[DFT-PBEsol] LaPdZnGe2 (space group I-4m2, No. 119): elastic stiffness constant C33 = 171.3 GPa, elastic stiffness constant C44 = 45.36 GPa, intraband plasma frequency ω_p (isotropic average) = 4.038 eV, Drude ħω_p (ab-plane component) = 4.247 eV, Drude plasma energy ħω_p along the c axis = 3.582 eV, direction-averaged resistivity scaling figure of merit (ρ_0λ) = 21.50 10⁻¹⁶ Ω m²
[DFT-PBEsol] Sc2InTe (space group R3m, No. 160): elastic stiffness constant C33 = 108.8 GPa, elastic stiffness constant C44 = 42.12 GPa, intraband plasma frequency ω_p (isotropic average) = 2.770 eV, Drude ħω_p (ab-plane component) = 2.883 eV, Drude plasma energy ħω_p along the c axis = 2.529 eV, direction-averaged resistivity scaling figure of merit (ρ_0λ) = 20.47 10⁻¹⁶ Ω m²
[DFT (r2SCAN)] SrAg3Ga (space group I4mm, No. 107): elastic stiffness constant C33 = 73.50 GPa, elastic stiffness constant C44 = 13.53 GPa, Poisson's ratio (Hill) = 0.427, polycrystalline longitudinal sound velocity = 3.249 km/s, transverse sound velocity v_t of the polycrystalline aggregate = 1.163 km/s, elastic-constant Debye temperature T_D = 138.9 K
[DFT-PBEsol] Nb3HfCN3 (space group P4mm, No. 99): elastic stiffness constant C33 = 638.1 GPa, elastic stiffness constant C44 = 106.8 GPa, Poisson's ratio (Hill) = 0.272, polycrystalline longitudinal sound velocity = 7.405 km/s, transverse sound velocity v_t of the polycrystalline aggregate = 4.147 km/s, elastic-constant Debye temperature T_D = 620.2 K
[BEEF-vdW] K2MgCdAs2 (space group P-4m2): elastic stiffness constant C33 = 40.64 GPa, elastic stiffness constant C44 = 13.17 GPa, Poisson's ratio (Hill) = 0.237, polycrystalline longitudinal sound velocity = 3.721 km/s, transverse sound velocity v_t of the polycrystalline aggregate = 2.184 km/s, elastic-constant Debye temperature T_D = 236.0 K
[DFT-PBEsol] LaPtN (space group P42/mmc, No. 131): elastic stiffness constant C33 = 159.5 GPa, elastic stiffness constant C44 = 36.83 GPa, intraband plasma frequency ω_p (isotropic average) = 2.133 eV, Drude ħω_p (ab-plane component) = 2.231 eV, Drude plasma energy ħω_p along the c axis = 1.922 eV, direction-averaged resistivity scaling figure of merit (ρ_0λ) = 33.63 10⁻¹⁶ Ω m²
[rVV10] ZrP2O6F2 (space group P-3m1, No. 164): elastic stiffness constant C33 = 17.29 GPa, elastic stiffness constant C44 = 26.66 GPa, Poisson's ratio (Hill) = 0.192
[DFT-PBEsol] ZrAuAl (space group P63mc): elastic stiffness constant C33 = 173.6 GPa, elastic stiffness constant C44 = 82.37 GPa, intraband plasma frequency ω_p (isotropic average) = 2.295 eV, Drude ħω_p (ab-plane component) = 2.459 eV, Drude plasma energy ħω_p along the c axis = 1.924 eV, direction-averaged resistivity scaling figure of merit (ρ_0λ) = 34.80 10⁻¹⁶ Ω m²
[DFT-PBEsol] SrZn2As2 (space group P-3m1, No. 164): elastic stiffness constant C33 = 108.0 GPa, elastic stiffness constant C44 = 21.07 GPa, Poisson's ratio (Hill) = 0.277, polycrystalline longitudinal sound velocity = 4.310 km/s, transverse sound velocity v_t of the polycrystalline aggregate = 2.395 km/s, elastic-constant Debye temperature T_D = 283.9 K
[DFT-PBEsol] BaRuRhP2 (space group I-4m2): elastic stiffness constant C33 = 120.5 GPa, elastic stiffness constant C44 = 35.23 GPa, intraband plasma frequency ω_p (isotropic average) = 3.513 eV, Drude ħω_p (ab-plane component) = 3.920 eV, Drude plasma energy ħω_p along the c axis = 2.508 eV, direction-averaged resistivity scaling figure of merit (ρ_0λ) = 19.96 10⁻¹⁶ Ω m²
[optPBE-vdW] LaGaAl (space group P63/mmc, No. 194): elastic stiffness constant C33 = 91.75 GPa, elastic stiffness constant C44 = 51.58 GPa, Poisson's ratio (Hill) = 0.194, polycrystalline longitudinal sound velocity = 4.974 km/s, transverse sound velocity v_t of the polycrystalline aggregate = 3.066 km/s, elastic-constant Debye temperature T_D = 344.8 K
[hybrid DFT (HSE06)] LaAuN (space group P4/nmm, No. 129): elastic stiffness constant C33 = 194.2 GPa, elastic stiffness constant C44 = 52.01 GPa, Poisson's ratio (Hill) = 0.283, polycrystalline longitudinal sound velocity = 4.260 km/s, transverse sound velocity v_t of the polycrystalline aggregate = 2.345 km/s, elastic-constant Debye temperature T_D = 295.2 K
[DFT-PBEsol] CsLiSe (space group P-6m2, No. 187): elastic stiffness constant C33 = 43.11 GPa, elastic stiffness constant C44 = 12.06 GPa, Poisson's ratio (Hill) = 0.243, polycrystalline longitudinal sound velocity = 3.175 km/s, transverse sound velocity v_t of the polycrystalline aggregate = 1.851 km/s, elastic-constant Debye temperature T_D = 197.4 K
[DFT-PBEsol] TaNiGe (space group P-62m, No. 189): elastic stiffness constant C33 = 305.8 GPa, elastic stiffness constant C44 = 131.7 GPa, Poisson's ratio (Hill) = 0.300, polycrystalline longitudinal sound velocity = 5.283 km/s, transverse sound velocity v_t of the polycrystalline aggregate = 2.823 km/s, elastic-constant Debye temperature T_D = 390.5 K
[hybrid DFT (HSE06)] IrSi2 (space group I4/mcm, No. 140): elastic stiffness constant C33 = 465.3 GPa, elastic stiffness constant C44 = 56.45 GPa, Poisson's ratio (Hill) = 0.317, polycrystalline longitudinal sound velocity = 6.014 km/s, transverse sound velocity v_t of the polycrystalline aggregate = 3.111 km/s, elastic-constant Debye temperature T_D = 429.1 K
[hybrid DFT (HSE06)] Ti3Fe2Zn (space group P4/mmm): elastic stiffness constant C33 = 262.4 GPa, elastic stiffness constant C44 = 124.3 GPa, Poisson's ratio (Hill) = 0.230, polycrystalline longitudinal sound velocity = 7.074 km/s, transverse sound velocity v_t of the polycrystalline aggregate = 4.188 km/s, elastic-constant Debye temperature T_D = 580.6 K
[rVV10] Lu2N (space group R-3m): elastic stiffness constant C33 = 181.8 GPa, elastic stiffness constant C44 = 26.96 GPa, Poisson's ratio (Hill) = 0.292, polycrystalline longitudinal sound velocity = 3.818 km/s, transverse sound velocity v_t of the polycrystalline aggregate = 2.069 km/s, elastic-constant Debye temperature T_D = 257.9 K
[DFT-PBEsol] Pb2ZnSnTe4 (space group R-3m, No. 166): elastic stiffness constant C33 = 69.98 GPa, elastic stiffness constant C44 = 20.02 GPa, Poisson's ratio (Hill) = 0.372, polycrystalline longitudinal sound velocity = 2.948 km/s, transverse sound velocity v_t of the polycrystalline aggregate = 1.330 km/s, elastic-constant Debye temperature T_D = 143.8 K
[DFT-PBEsol] ZrAuGe2 (space group P4/nmm): elastic stiffness constant C33 = 180.5 GPa, elastic stiffness constant C44 = 63.74 GPa, Poisson's ratio (Hill) = 0.307, polycrystalline longitudinal sound velocity = 4.506 km/s, transverse sound velocity v_t of the polycrystalline aggregate = 2.377 km/s, elastic-constant Debye temperature T_D = 303.8 K
[DFT (r2SCAN)] otavite (cadmium(II) carbonate) (space group R-3c, No. 167), at 1.5 GPa: elastic stiffness constant C33 = 111.1 GPa, elastic stiffness constant C44 = 39.21 GPa, Poisson's ratio (Hill) = 0.353, polycrystalline longitudinal sound velocity = 5.714 km/s, transverse sound velocity v_t of the polycrystalline aggregate = 2.720 km/s, elastic-constant Debye temperature T_D = 404.6 K
[SOGGA] Au2PdZn (space group P4/mmm): elastic stiffness constant C33 = 190.8 GPa, elastic stiffness constant C44 = 80.83 GPa, Poisson's ratio (Hill) = 0.400, polycrystalline longitudinal sound velocity = 3.845 km/s, transverse sound velocity v_t of the polycrystalline aggregate = 1.569 km/s, elastic-constant Debye temperature T_D = 213.3 K
[DFT-PBEsol] caesium azide (CsN3) (space group R-3m, No. 166): elastic stiffness constant C33 = 28.67 GPa, elastic stiffness constant C44 = 1.85 GPa, Poisson's ratio (Hill) = 0.404, polycrystalline longitudinal sound velocity = 2.538 km/s, transverse sound velocity v_t of the polycrystalline aggregate = 1.019 km/s, elastic-constant Debye temperature T_D = 114.8 K
[DFT (r2SCAN)] PtO (space group P42/mmc): elastic stiffness constant C33 = 365.1 GPa, elastic stiffness constant C44 = 39.71 GPa, frequency of the highest optical mode at Γ in the computed cell = 640.3 cm⁻¹, Poisson's ratio (Hill) = 0.404, polycrystalline longitudinal sound velocity = 4.470 km/s, transverse sound velocity v_t of the polycrystalline aggregate = 1.796 km/s
[hybrid DFT (HSE06)] YRuSi (space group P4/nmm, No. 129): elastic stiffness constant C33 = 137.1 GPa, elastic stiffness constant C44 = 52.64 GPa, Poisson's ratio (Hill) = 0.241, polycrystalline longitudinal sound velocity = 5.648 km/s, transverse sound velocity v_t of the polycrystalline aggregate = 3.298 km/s, elastic-constant Debye temperature T_D = 407.6 K